Computed values

Formula & Symmetry & Case & Functional & Coherence fraction κ_C/κ_L at room temperature (MLIP, BTE) [%] & Γ_4ph/Γ_total of heat-carrying modes (300 K, BTE, ML potential) [%] & Cutoff MFP giving half of the total lattice thermal conductivity at room temperature by the BTE with a machine-learned force field [nm] & Phonon thermal conductivity along a at room temperature from the BTE with MLIP force constants [W m-1 K-1] & MLIP-based phonon thermal conductivity in the b direction at room temperature from Boltzmann transport theory [W m-1 K-1] & c-axis lattice thermal conductivity at room temperature from the Boltzmann transport equation with a machine-learned potential [W m-1 K-1] \\
\hline
rhombohedral SrZrN2 & R-3m & temperature: 300 & Boltzmann equation in PET-MAD, on a structure that the potential relaxed and DFT didn't & 4.81 & 16.7 & 11.4 & 6.94 & 6.94 & 6.09 \\
ZnBeGe2N4 & Pc & temperature: 300 & Boltzmann equation in PET-MAD, on a structure that the potential relaxed and DFT didn't & 0.34 & 2.0 & 247.3 & 44.57 & 44.09 & 42.75 \\
cubic pyrochlore yttrium pyrogermanate & - & temperature: 300 & Boltzmann equation in PET-MAD, on a structure that the potential relaxed and DFT didn't & 8.04 & 7.2 & 49.8 & 8.47 & 8.47 & 8.47 \\
CaIr2P2 & P3221 & temperature: 300 & Boltzmann equation in PET-MAD, on a structure that the potential relaxed and DFT didn't & 14.47 & 4.3 & 13.1 & 0.73 & 0.73 & 2.10 \\
cubic PdSnS & P213 & temperature: 300 & Boltzmann equation in PET-MAD, on a structure that the potential relaxed and DFT didn't & 0.78 & 5.3 & 151.7 & 12.61 & 12.61 & 12.61 \\
GaRhF6 & R-3 & temperature: 300 & Boltzmann equation in PET-MAD, on a structure that the potential relaxed and DFT didn't & 2.00 & 7.0 & 42.2 & 14.45 & 14.45 & 20.21 \\